formula; space group; theory; result
monoclinic Zr2Ti3Ni4; P21/c; r2SCAN; "distance between nearest nickel atoms 2.35 Å; shortest Ti–Ni distance 2.42 Å; shortest Zr–Ni distance 2.66 Å"
orthorhombic La2CoC; Pmmn; r2SCAN; "shortest Co–C distance 1.84 Å; shortest La–C distance 2.52 Å; shortest La–Co distance 2.58 Å"
CsVO2(SeO3); P21; r2SCAN; "shortest V–O distance 1.62 Å; shortest Se–O distance 1.69 Å; shortest Cs–O distance 3.05 Å"
orthorhombic TlRa2LaCu2O7; Pmm2; r2SCAN+U; "shortest Cu–O distance 1.98 Å; shortest Tl–O distance 2.11 Å; shortest La–O distance 2.52 Å; shortest Ra–O distance 2.70 Å"
trigonal SrPbHgCl6; P-31c; r2SCAN+rVV10; "shortest Hg–Cl distance 2.68 Å; shortest Sr–Cl distance 2.88 Å; shortest Pb–Cl distance 2.89 Å"
NaAu3ZrSe4; P-43m; r2SCAN+rVV10; "shortest Zr–Se distance 2.56 Å; shortest Au–Se distance 2.64 Å; shortest Na–Se distance 2.80 Å"
Ca2Mn(BO3)2; P-1; r2SCAN+U; "shortest B–O distance 1.36 Å; shortest Mn–O distance 2.15 Å; shortest Ca–O distance 2.41 Å"
trigonal SrLa2As3; P-3m1; r2SCAN+rVV10; "shortest La–As distance 3.03 Å; shortest Sr–As distance 3.19 Å"
CaLuAgS3; C2/m; r2SCAN; "shortest Ag–S distance 2.46 Å; shortest Lu–S distance 2.68 Å; shortest Ca–S distance 2.90 Å"
orthorhombic LuCmTe3; Cmcm; r2SCAN+rVV10; "shortest Lu–Te distance 2.93 Å; minimum Cm–Te interatomic distance 3.10 Å"
monoclinic RbAgLaBr5; C2/c; r2SCAN+rVV10; "shortest Ag–Br distance 2.68 Å; shortest La–Br distance 2.91 Å; shortest Rb–Br distance 3.34 Å"
trigonal Ba3TeSe2; P-3m1; r2SCAN+rVV10; "shortest Ba–Se distance 3.33 Å; shortest Ba–Te distance 3.46 Å"
Mn2Al5Ge5; Cmcm; r2SCAN; "shortest Al–Ge distance 2.57 Å; shortest Mn–Ge distance 2.59 Å"
monoclinic Y6AuSe3S2; C2/m; r2SCAN; "shortest Y–S distance 2.80 Å; shortest Y–Au distance 2.83 Å; shortest Y–Se distance 2.89 Å"
orthorhombic W2RhIr2B5; Imm2; r2SCAN; "distance between nearest boron atoms 1.76 Å; shortest Rh–B distance 2.17 Å; shortest Ir–B distance 2.19 Å; shortest W–B distance 2.21 Å"
monoclinic V6O5F19; Cm; r2SCAN+U+rVV10; "shortest V–O distance 1.59 Å; shortest V–F distance 1.73 Å"
tetragonal LiTlMnBr4; I-4; r2SCAN+U+rVV10; "shortest Li–Br distance 2.50 Å; shortest Mn–Br distance 2.55 Å; shortest Tl–Br distance 3.28 Å"
orthorhombic CoSc2IO8; Cmmm; r2SCAN; "shortest Co–O distance 1.86 Å; shortest I–O distance 1.87 Å; shortest Sc–O distance 2.04 Å"
triclinic Ca2TaVO6; P-1; r2SCAN+U; "shortest Ta–O distance 1.96 Å; shortest V–O distance 1.98 Å; shortest Ca–O distance 2.34 Å"
ZrSiTe4; Cmc21; r2SCAN+rVV10; "shortest Si–Te distance 2.61 Å; distance between nearest tellurium atoms 2.74 Å; shortest Zr–Si distance 2.80 Å"
rhombohedral Mg4PtAu; R-3m; r2SCAN; "shortest Mg–Pt distance 2.67 Å; shortest Mg–Au distance 2.76 Å"
hexagonal LaRh6P4; P-6m2; r2SCAN; "shortest Rh–P distance 2.37 Å; shortest La–P distance 3.00 Å"
monoclinic Rh3PtGa2; P2/m; r2SCAN; "shortest Rh–Ga distance 2.54 Å; shortest Pt–Ga distance 2.63 Å"
monoclinic CsAmPS4; P21/m; r2SCAN+rVV10; "shortest P–S distance 2.03 Å; shortest Am–S distance 2.93 Å; shortest Cs–S distance 3.46 Å"
orthorhombic RbOH·H2O; Cmc21; r2SCAN; "shortest O–H distance 0.97 Å; shortest Rb–O distance 2.93 Å"
tetragonal Ba2AuGa7; P4mm; r2SCAN; "distance between nearest gallium atoms 2.63 Å; shortest Au–Ga distance 2.64 Å; shortest Ba–Ga distance 3.44 Å"
monoclinic Cr2Zn2Al7; C2/m; r2SCAN; "shortest Cr–Al distance 2.49 Å; shortest Zn–Al distance 2.55 Å"
V3Ge5; Pnna; r2SCAN; shortest V–Ge distance 2.45 Å
C6H2CaO4S; Pbcm; r2SCAN+rVV10; "shortest H–C distance 1.08 Å; shortest C–O distance 1.25 Å; distance between nearest carbon atoms 1.38 Å; shortest C–S distance 1.71 Å; shortest Ca–O distance 2.29 Å"
triclinic NiPd2Sn8; P-1; r2SCAN; "shortest Ni–Sn distance 2.51 Å; shortest Pd–Sn distance 2.68 Å"
Cu2GeSe2S; Imm2; r2SCAN; "shortest Cu–S distance 2.26 Å; shortest Ge–Se distance 2.37 Å"
tetragonal Zr3Zn2Al; P4/mmm; r2SCAN; "shortest Zr–Zn distance 2.90 Å; shortest Zr–Al distance 2.97 Å"